Simulation summary

[DFT-PBEsol] orthorhombic Al5P4As in Imm2, orthorhombic: longitudinal speed of sound in a polycrystal = 7.351 km/s, transverse speed of sound in a polycrystal = 4.097 km/s, elastic Debye temperature = 492.8 K
[hybrid DFT (HSE06)] rhombohedral NiCoO2 in R-3m, rhombohedral, +3.6% (0001) biaxial strain, out-of-plane dimension fixed: lowest optical phonon at the zone centre (negative if imaginary) = 199.2 cm⁻¹
[PBEsol+DMFT] orthorhombic RhNbO4 in Cmmm, orthorhombic: computed band gap = 0.43 eV
[PBEsol+DMFT] hexagonal Ni3In in P63/mmc, hexagonal, +4.5% (11-20) biaxial strain, out-of-plane dimension fixed: largest lasting moment of a d shell in the paramagnet = 0.237 μB, largest instantaneous moment of a d shell = 1.016 μB, mass enhancement of the quasiparticles = 2.077
[HSEsol] antiperovskite Sr3SnO in Pm-3m, -2.4% biaxial strain in the (001) plane: energy relative to the unstrained cell = 12.53 meV/atom, mean in-plane stress, positive in tension = -2.965 GPa
[DFT-PBEsol] tetragonal HfVAl in P4/nmm, tetragonal: formation energy = -0.17 eV/atom
[DFT-PBEsol] tetragonal Sr4ZnIn in P4/mmm, tetragonal, [001] axis strained uniaxially by -1.2%: density of states within about 0.2 eV of the Fermi level = 0.734 states/eV per atom, energy relative to the unstrained cell = 0.376 meV/atom, uniaxial stress, positive in tension = -0.306 GPa
[HISS] monoclinic Mg2CdSc6In3 in C2/m, monoclinic, -1.2% (100) biaxial strain: volume = 22.0 Å³/atom